When interstitial O in a stack of monoclinic HfO2(010) sandwiched between TiN(001) electrodes (N = 9.4×10¹³ cm⁻², inside the electrode at 2.3 Å from interface 1) is calculated with r2SCAN meta-GGA (remark: one site in one model; the defect moves or rebonds away from this site; not checked against measurements), the formation energy at the electrode's Fermi level (against O2 molecules) is 0.09 eV.